First-principles data

- IrRuNi2Cu4Al8 in Immm, #71: PBE mean distance from Ir to its 14 nearest neighbours 2.751 Å
- InBiSb4Se6Te3, ultrathin sheet: PBE (remark: doubtful) ionization energy 5.18 eV
- InGaAl3As5(11-20) surface in R3m, #160, 8.2 Å thin film: MACE-MPA-0 (machine-learned potential) surface energy 0.55 J/m2
- ordered Sn0.5Ge0.5Se in P21/m, #11, ultrathin sheet, layer number N = 1: rev-vdW-DF2 energy of formation -0.28 eV/atom
- InGaAsSb(11-20) surface in R3m, #160, 8.8 Å thin film: PBE computed band gap 0.80 eV
- ordered In0.25Ga0.75N in P3m1, #156, oxygen dopant on a nitrogen site (ON) (site 4 of 4), with 6.25% oxygen: PBE lattice constant a 3.315 Å, lattice constant c 10.89 Å, mean distance from the doped site to its 4 nearest neighbours 2.130 Å, change in volume per atom 1.143 %
- B2 W0.5Mo0.5(110) surface, 17.8 Å thin film: LDA density of states within about 0.2 eV of the Fermi level 0.625 states/eV per atom
- HfGeZrTiO8 in C2, #5, neutral copper interstitial defect (Cu_i), 24 atoms per supercell: WC net spin moment of the cell 1 μB, largest spin moment on one atom 0.689 μB
- Ga2SeS in R3m: HSE06@PBE computed smallest direct gap 1.691 eV
- Pb3CGe2 in F222, #22: PBEsol lattice constant a 5.935 Å, lattice constant b 5.932 Å, lattice constant c 18.30 Å, density 8.031 g/cm³, mean distance to the nearest neighbour 2.548 Å, mean distance from Pb to its 4 nearest neighbours 2.601 Å
- Pd6Si2Ge in P3, #143, neutral silicon vacancy defect (VSi) (site 1 of 2), pure-element reservoirs, 27-atom supercell: r²SCAN (remark: doubtful: it includes the strain energy of another functional's geometry) defect formation energy 2.51 eV
- Ni2Al5 in C2/m, #12, neutral aluminum vacancy defect (VAl) (next to 8 Al and 5 Ni), 28 atoms per supercell: TPSS density of states within about 0.4 eV of the Fermi level 0.357 states/eV per atom
- Cd2Zn3S4Se in Cm, #8: HSE06@PBE computed widest gap near the Fermi level 2.159 eV, computed gap between filled and empty levels 2.159 eV
- Sc3AlIn2N6 in P31m, #157, neutral aluminum antisite on the indium site (AlIn), pure-element reservoirs, 36-atom supercell: r²SCAN defect formation energy -2.41 eV
- ordered InP0.8As0.2(100) surface in Imm2, #44, 8.5 Å thin film: MACE-MPA-0+D3(BJ) (machine-learned potential) surface energy 0.73 J/m2
- TiTaSiGe in Cm, (010) surface, 7.1 Å film: PBE surface energy 1.70 J/m2
- PdGa5 in I4/mcm, #140, neutral gallium vacancy defect (VGa) (10-fold site), 48 atoms per supercell: r²SCAN density of states within about 0.4 eV of the Fermi level 0.268 states/eV per atom
- Zn2CdO3 in Cmc21, (100) surface, 10.2 Å film: r2SCAN+D4 electron affinity 5.31 eV
- In6AlP2As5 in P1, #1, neutral indium vacancy defect (VIn) (site 6 of 6), 28 atoms per supercell: PBE+D3(BJ) computed widest gap near the Fermi level 0.227 eV, computed gap between filled and empty levels 0.000 eV
- LaYO3 in P2/m, #10: SevenNet-l3i5 (machine-learned potential) energy of formation -3.44 eV/atom
- B5N2P2As in Cm, neutral As vacancy, 40-atom cell: PBE mean outward shift of the defect site's first shell of neighbours -0.070 Å, largest shift of a host atom 0.481 Å
- Cu2GaAlO4 in C2/m, #12, neutral hydrogen interstitial defect (H_i), +2.4% biaxial (10-10) strain, 32-atom supercell, elemental reference states: PBEsol defect formation energy 0.59 eV
- WMoS3Se in P3m1, #156, neutral selenium antisite on the sulfur site (SeS) (site 3 of 3), pure-element reservoirs, 24-atom supercell: r2SCAN+rVV10 (remark: doubtful: it includes the strain energy of another functional's geometry) defect formation energy 0.53 eV
- CoWP(001) surface in Pnma, #62, 13.4 Å thin film: LDA density of states within about 0.2 eV of the Fermi level 0.645 states/eV per atom